First-principles data

crystal, space group, case, method, remark, result
In2GaAlO6, P-6m2, at 20 GPa, HSE06+BSE, -, real part of the complex refractive index at 589 nm with excitonic effects 1.917
orthorhombic Y2SeSCl2, "Pmm2, #25", -, rVV10, -, highest phonon frequency at q = 0 for the cell used in the calculation 268.1 cm⁻¹; ΔH_mix relative to YSCl (Pmmn) and YSeCl (Pmmn) 10.79 meV/atom
Ca4Sn2SeS7, Pm, -, PBEsol, -, electron band mass 0.31 m_0
In2Al3As5, I-4m2, -, r2SCAN, -, θ_D from elastic constants 326.0 K
trigonal HfNbPtSe6, "P3m1, #156", -, LDA, doubtful: it includes the strain energy of another functional's geometry, heat of formation -0.82 eV per atom
orthorhombic CsRb2KF4, "Imm2, #44", -, r²SCAN+D3(BJ), -, V/N 22.9 Å3/atom
rhombohedral Ge3Sc2SeTe5, "R3m, #160", -, HSE03, -, computed energy gap 0.00 eV
hexagonal YPt2Al3, "P6/mmm, #191", -, PET-OMAD-S (machine-learned potential), -, V/N 17.2 Å3/atom
tetragonal PdPtB2, "I-4m2, #119", at 4.5 GPa, PBEsol, -, "near-Fermi-level density of states (DOS, window half-width ≈ 0.2 eV) 0.145 states/eV per atom"
tetragonal CuAg2Pd, "I4/mmm, #139", -, optB88-vdW, doubtful, Fermi-surface average of v_F 9.899 10⁵ m/s
tetragonal Ni6Ga4MgAl, "I4/mmm, #139", -, BLYP, -, "near-Fermi-level density of states (DOS, window half-width ≈ 0.4 eV) 0.491 states/eV per atom"
Li3TaSSe3, R3m, -, PET-MAD-S 1.6+D3(BJ) (machine-learned potential), without LO-TO splitting, ω_max(Γ) 453 cm⁻¹
cubic CrMn2Ni, "Fm-3m, #225", -, PET-OMat-S (machine-learned potential), -, B_0 135 GPa
Sc3Te2Se, P-3m1, -1.5% uniaxial strain along [0001], SCAN, -, "near-Fermi-level density of states (DOS, window half-width ≈ 0.2 eV) 0.725 states/eV per atom"
rhombohedral Cd3Mg4S6Se, "R3m, #160", -, r2SCAN, -, static k value 7.4
tetragonal Mg2TiGa, "P4/mmm, #123", -, HSE06, -, computed energy gap 0.00 eV
rhombohedral AuSbSe2, "R-3m, #166", -, PBEsol, -, "near-Fermi-level density of states (DOS, window half-width ≈ 0.2 eV) 0.320 states/eV per atom; Fermi-surface average of v_F 8.692 10⁵ m/s; Voigt–Reuss–Hill shear modulus 20.25 GPa; modulus of elasticity (Hill average) 56.25 GPa; stiffness matrix element C11 115.4 GPa; stiffness matrix element C12 71.74 GPa"
C3ClN, P21/m, -, rVV10, -, B_0 14 GPa
rhombohedral Sc6TeS12, "R-3, #148", -, PBEsol, -, "near-Fermi-level density of states (DOS, window half-width ≈ 0.4 eV) 0.193 states/eV per atom"
MgCd3SSe3, R3m, +1% biaxial strain in the (0001) plane, DD-RSH-CAM, -, computed energy gap 2.34 eV
monoclinic Y3Sc2AlN6, "C2/m, #12", -, HSE06, -, computed minimum direct band gap 1.286 eV
tetragonal SrAg2S2, "I4_1/amd, #141", uniaxial [110] strain of +1%, HSE06, -, lattice constant a 6.177 Å; lattice parameter c 12.79 Å; mass density 5.001 g/cm³; mean NN distance 2.504 Å; d_min(S–first shell) 2.386 Å; largest S–ligand distance in the first coordination shell 2.386 Å
hexagonal Hf2OSe, "P6_3/mmc, #194", -, SCAN+rVV10, -, computed energy gap 0.00 eV
Sr2TeH2, I4/mmm, -, r²SCAN-L, -, hole effective mass (harmonic mean over directions) 0.688 m_0
tetragonal Zr4Hf3TiGe4, "I-42m, #121", lattice fixed to that of Zr4TiNb3Ge4, PBEsol, -, wavenumber of the lowest-lying optical phonon at the Brillouin zone centre (negative if imaginary) 69.45 cm⁻¹
trigonal YCuS2, "P3m1, #156", -, r2SCAN, -, electron band mass 0.76 m_0
Cu2ZnSiS4, Pmn21, at 2.5 GPa, r2SCAN, -, "wavenumber of the lowest-lying optical phonon at the Brillouin zone centre (negative if imaginary) 64.16 cm⁻¹; relative permittivity ε_r (electronic contribution, averaged over directions) 6.737; zero-frequency electronic refractive index (directional average) 2.595"
trigonal CMo2, "P-3m1, #164", +1.5% isotropic strain within the (10-10) plane, AM05, -, "near-Fermi-level density of states (DOS, window half-width ≈ 0.2 eV) 0.491 states/eV per atom; Fermi-surface average of v_F 6.195 10⁵ m/s; strain energy 9.363 meV/atom; ⟨σ_∥⟩ (tension positive) 8.248 GPa"
rhombohedral In7PAs6, "R3m, #160", -, PBEsol, -, V/N 27.8 Å3/atom
BaTiAs2O8, P-3, -, HSE06, -, computed minimum direct band gap 4.895 eV
CdGa2Se2Te2, C2, -, PBEsol, -, V/N 28.4 Å3/atom
hexagonal CsLaS2, "P6_3/mmc, #194", -, r2SCAN, -, B_0 39 GPa